Ba2MgPd4Ga3 in P-4m2 by r²SCAN => nearest neighbours (Pd–Ga) 2.56 Å, nearest neighbours (Mg–Pd) 2.67 Å, nearest neighbours (Ba–Pd) 3.43 Å
Er3Os in Pnma by r²SCAN => nearest neighbours (Er–Os) 2.70 Å
Y12MgNi6 in Im-3 by r²SCAN => nearest neighbours (Ni–Ni) 2.34 Å, nearest neighbours (Y–Ni) 2.67 Å, nearest neighbours (Y–Mg) 3.51 Å
C6HN2OS4 in Fdd2 by r2SCAN+rVV10 => nearest neighbours (C–H) 1.08 Å, nearest neighbours (C–O) 1.25 Å, nearest neighbours (C–N) 1.33 Å, nearest neighbours (C–C) 1.39 Å, nearest neighbours (N–S) 1.61 Å, nearest neighbours (C–S) 1.72 Å
Na2Pd3Si in R-3m by r²SCAN => nearest neighbours (Pd–Si) 2.48 Å, nearest neighbours (Na–Na) 2.76 Å
YAg2Sn in Pmmn by r²SCAN => nearest neighbours (Ag–Sn) 2.88 Å, nearest neighbours (Y–Ag) 3.16 Å
Cs4Pa3USe12 in Im-3m by r2SCAN+rVV10 => nearest neighbours (U–Se) 2.73 Å, nearest neighbours (Pa–Se) 2.74 Å, nearest neighbours (Cs–Se) 3.88 Å
Hf3RuAl3Ge2 in P-62m by r²SCAN => nearest neighbours (Ru–Al) 2.55 Å, nearest neighbours (Al–Ge) 2.59 Å, nearest neighbours (Hf–Ru) 2.75 Å